{"formula": "trigonal CsTlCdCl6", "sg": "P312", "xc": "r²SCAN+rVV10", "valence-band separation Ev1 − Ev2 [eV]": 0.00}
{"formula": "Sr3SbP", "sg": "P21/c", "xc": "r²SCAN+rVV10", "valence-band separation Ev1 − Ev2 [eV]": 0.07}
{"formula": "orthorhombic Ag(NH3)CN", "sg": "Pbcm", "xc": "r²SCAN+rVV10", "valence-band separation Ev1 − Ev2 [eV]": 0.02}
{"formula": "triclinic C24H34O2S2", "sg": "P-1", "xc": "r²SCAN+rVV10", "valence-band separation Ev1 − Ev2 [eV]": 0.05}
{"formula": "monoclinic AgBiSnS3", "sg": "P21/m", "xc": "r²SCAN+rVV10", "valence-band separation Ev1 − Ev2 [eV]": 0.31}
{"formula": "Ca2ZnHfS5", "sg": "Cmc21", "xc": "r2SCAN", "valence-band separation Ev1 − Ev2 [eV]": 0.11}
{"formula": "Mg2SnF6", "sg": "P-31m", "xc": "r2SCAN", "valence-band separation Ev1 − Ev2 [eV]": 2.82}
{"formula": "CsNbSe3", "sg": "Cmc21", "xc": "r²SCAN+rVV10", "valence-band separation Ev1 − Ev2 [eV]": 0.62}
{"formula": "Ag3InF6", "sg": "P21/c", "xc": "r2SCAN", "valence-band separation Ev1 − Ev2 [eV]": 0.00}
{"formula": "rhombohedral Sr4Se3S", "sg": "R-3m", "xc": "r²SCAN+rVV10", "valence-band separation Ev1 − Ev2 [eV]": 0.00}
{"formula": "tetragonal CsKTl2Cl8", "sg": "I-4", "xc": "r²SCAN+rVV10", "valence-band separation Ev1 − Ev2 [eV]": 0.00}
{"formula": "monoclinic LuTiO3Br", "sg": "C2/m", "xc": "r2SCAN", "valence-band separation Ev1 − Ev2 [eV]": 0.00}
{"formula": "hexagonal InTe", "sg": "P63/mmc", "xc": "r²SCAN+rVV10", "valence-band separation Ev1 − Ev2 [eV]": 0.87}
{"formula": "BaSnS2", "sg": "Pmc21", "xc": "r²SCAN+rVV10", "valence-band separation Ev1 − Ev2 [eV]": 0.10}
{"formula": "tetragonal CsCaIBr2", "sg": "I4/mcm", "xc": "r²SCAN+rVV10", "valence-band separation Ev1 − Ev2 [eV]": 0.00}
{"formula": "Cs2TeOF4", "sg": "Cmcm", "xc": "r2SCAN", "valence-band separation Ev1 − Ev2 [eV]": 0.00}
{"formula": "orthorhombic RbK2LiH4", "sg": "Cmcm", "xc": "r2SCAN", "valence-band separation Ev1 − Ev2 [eV]": 0.00}
{"formula": "orthorhombic BaSbO2Cl", "sg": "Cmcm", "xc": "r2SCAN", "valence-band separation Ev1 − Ev2 [eV]": 1.19}
{"formula": "orthorhombic C7H10N2O", "sg": "Pca21", "xc": "r²SCAN+rVV10", "valence-band separation Ev1 − Ev2 [eV]": 0.00}
{"formula": "SrAg2SnS4", "sg": "I222", "xc": "r2SCAN", "valence-band separation Ev1 − Ev2 [eV]": 1.91}
{"formula": "monoclinic Rb2ThCl8", "sg": "C2/m", "xc": "r²SCAN+rVV10", "valence-band separation Ev1 − Ev2 [eV]": 0.16}
{"formula": "monoclinic Rb2KNa3Br6", "sg": "C2/m", "xc": "r²SCAN+rVV10", "valence-band separation Ev1 − Ev2 [eV]": 0.00}
{"formula": "CaV2TeO8", "sg": "C2/m", "xc": "r2SCAN", "valence-band separation Ev1 − Ev2 [eV]": 1.47}
{"formula": "tetragonal LiY5S8", "sg": "I-4", "xc": "r2SCAN", "valence-band separation Ev1 − Ev2 [eV]": 0.00}